r²SCAN ΔSCF on r²SCAN+rVV10 geometries predicts that a Sb atom (bonded to 3 C) of gaseous triethylantimony (SbEt3) (isolated molecule) (remark: its lab check passed, but lacked some of these elements) has a core-level Sb 3d5/2 binding-energy shift (relative to Sb bonded to 3 H in gaseous SbH3) of -1.61 eV, an initial-state part of the Sb 3d5/2 shift (relative to Sb bonded to 3 H in gaseous SbH3) of -0.84 eV and a final-state (screening) part of the Sb 3d5/2 shift (relative to Sb bonded to 3 H in gaseous SbH3) of -0.77 eV.
HSE06 ΔSCF on r²SCAN+rVV10 geometries predicts that a Sb atom (bonded to 3 C) of gaseous trimethylantimony (SbMe3) (isolated molecule) (remark: its lab check passed, but lacked some of these elements) has a core-level Sb 3d5/2 binding-energy shift (relative to Sb bonded to 3 H in gaseous SbH3) of -1.15 eV.